Simulation summary

Task: estimate the DFT-HSE06 result for a vacancy of O next to a vacancy of O in α-quartz SiO2 in P3221 (remark: shallow levels aren't counted).
Answer: lowest stable charge -1 e